DFT results

| Crystal | Symmetry | Functional | Remark | Result |
|---|---|---|---|---|
| Sn2Ge3Si | Cm | r2SCAN meta-GGA | - | Hill shear modulus 43.62 GPa; polycrystalline Young's modulus (Hill) 106.0 GPa; isotropic Poisson ratio (VRH) 0.215; isotropic aggregate V_P 4.835 km s⁻¹; shear sound speed (polycrystalline) 2.912 km s⁻¹; elastic Debye temperature θ_D 323.6 K |
| MgAgZn2 | I-4m2 | PET-OMat-S (machine-learned potential) | - | Hill shear modulus 21.18 GPa; polycrystalline Young's modulus (Hill) 57.25 GPa; elastic modulus C11 85.44 GPa; elastic modulus C12 52.96 GPa; elastic modulus C13 55.66 GPa; elastic modulus C33 80.15 GPa |
| Ta2MoN3 | Pmc21 | PET-MAD-S 1.6 (machine-learned potential) | - | Hill shear modulus 146.1 GPa; polycrystalline Young's modulus (Hill) 372.8 GPa; isotropic Poisson ratio (VRH) 0.276; isotropic aggregate V_P 6.178 km s⁻¹; shear sound speed (polycrystalline) 3.438 km s⁻¹; elastic Debye temperature θ_D 509.6 K |
| Sc6As2Se3S | C2 | PET-OMAD-S (machine-learned potential) | - | Hill shear modulus 51.16 GPa; polycrystalline Young's modulus (Hill) 128.6 GPa; highest Gamma-point phonon wavenumber of the calculated cell 299.9 1/cm; ΔE_mix vs. Immm Sc3AsSe2 and Immm Sc3AsS2 1.663 meV/atom; isotropic Poisson ratio (VRH) 0.257; isotropic aggregate V_P 5.624 km s⁻¹ |
| CaPdPtAu4 | I-4m2 | MACE-MPA-0 (machine-learned potential) | - | Hill shear modulus 28.02 GPa; polycrystalline Young's modulus (Hill) 77.42 GPa; highest Gamma-point phonon wavenumber of the calculated cell 182.7 1/cm; ΔE_mix vs. I4/mmm CaPd2Au4 and I4/mmm CaPt2Au4 -0.586 meV/atom; isotropic Poisson ratio (VRH) 0.382; isotropic aggregate V_P 3.234 km s⁻¹ |
| SrPdGa4 | Cmcm | PET-OMat-S (machine-learned potential) | - | Hill shear modulus 26.03 GPa; polycrystalline Young's modulus (Hill) 67.30 GPa; highest Gamma-point phonon wavenumber of the calculated cell 210.9 1/cm; isotropic Poisson ratio (VRH) 0.293; isotropic aggregate V_P 3.720 km s⁻¹; shear sound speed (polycrystalline) 2.014 km s⁻¹ |
| NbNiSi | Pnma | SevenNet-l3i5 (machine-learned potential) | - | Hill shear modulus 81.49 GPa; polycrystalline Young's modulus (Hill) 215.6 GPa; isotropic Poisson ratio (VRH) 0.323; isotropic aggregate V_P 6.541 km s⁻¹; shear sound speed (polycrystalline) 3.345 km s⁻¹; elastic Debye temperature θ_D 466.7 K |
| Sc4AsS2 | Cmcm | MACE-MPA-0 (machine-learned potential) | - | Hill shear modulus 47.04 GPa; polycrystalline Young's modulus (Hill) 121.7 GPa; isotropic Poisson ratio (VRH) 0.294; isotropic aggregate V_P 6.412 km s⁻¹; shear sound speed (polycrystalline) 3.463 km s⁻¹; elastic Debye temperature θ_D 429.1 K |
| Cr2NbMoN4 | P3m1 | MACE-MPA-0 (machine-learned potential) | - | Hill shear modulus 144.6 GPa; polycrystalline Young's modulus (Hill) 379.5 GPa; elastic modulus C11 512.9 GPa; elastic modulus C12 218.6 GPa; elastic modulus C13 227.6 GPa; elastic modulus C33 674.0 GPa |
| Mg2Co3CuO6 | Pm | PET-OMat-S (machine-learned potential) | not the ground state | Hill shear modulus 69.80 GPa; polycrystalline Young's modulus (Hill) 179.2 GPa; highest Gamma-point phonon wavenumber of the calculated cell 533.0 1/cm; isotropic Poisson ratio (VRH) 0.283; isotropic aggregate V_P 6.535 km s⁻¹; shear sound speed (polycrystalline) 3.593 km s⁻¹ |
| Ca5Zn4Ge | P4/mmm | PET-OMat-S (machine-learned potential) | - | Hill shear modulus 19.85 GPa; polycrystalline Young's modulus (Hill) 49.58 GPa; elastic modulus C11 49.08 GPa; elastic modulus C12 28.12 GPa; elastic modulus C13 22.59 GPa; elastic modulus C33 51.39 GPa |
| Fe4PtNi | Pmmm | PET-OMat-S (machine-learned potential) | doubtful: it relaxed to a cell whose proportions differ from the given one's by over 8% | Hill shear modulus 40.44 GPa; polycrystalline Young's modulus (Hill) 112.1 GPa; isotropic Poisson ratio (VRH) 0.386; isotropic aggregate V_P 4.534 km s⁻¹; shear sound speed (polycrystalline) 1.954 km s⁻¹; elastic Debye temperature θ_D 283.4 K |
| RuCuAl3 | I4mm | MACE-MPA-0 (machine-learned potential) | - | Hill shear modulus 74.67 GPa; polycrystalline Young's modulus (Hill) 192.9 GPa; elastic modulus C11 212.4 GPa; elastic modulus C12 125.9 GPa; elastic modulus C13 107.2 GPa; elastic modulus C33 293.5 GPa |
| Ca2Sn2SeS3 | I4/mmm | r2SCAN meta-GGA | - | Hill shear modulus 33.02 GPa; polycrystalline Young's modulus (Hill) 83.33 GPa; ΔE_mix vs. P4/mmm CaSnS2 and P4/mmm CaSnSe2 4.245 meV/atom; isotropic Poisson ratio (VRH) 0.262; isotropic aggregate V_P 4.970 km s⁻¹; shear sound speed (polycrystalline) 2.824 km s⁻¹ |
| stannite Zn2CuGaSe4 | I-42m | PET-OMAD-S (machine-learned potential) | - | Hill shear modulus 27.96 GPa; polycrystalline Young's modulus (Hill) 73.32 GPa; elastic modulus C11 87.44 GPa; elastic modulus C12 52.95 GPa; elastic modulus C13 53.51 GPa; elastic modulus C33 87.25 GPa |
| In6Ga4As5P3Sb2 | Cm | SevenNet-l3i5+D3(BJ) (machine-learned potential) | - | Hill shear modulus 22.62 GPa; polycrystalline Young's modulus (Hill) 59.78 GPa; highest Gamma-point phonon wavenumber of the calculated cell 340.2 1/cm; ΔE_mix vs. R3m In3Ga2P4Sb and R3m In3Ga2As4Sb -2.153 meV/atom; isotropic Poisson ratio (VRH) 0.322; empirically estimated Vickers hardness 3.415 GPa |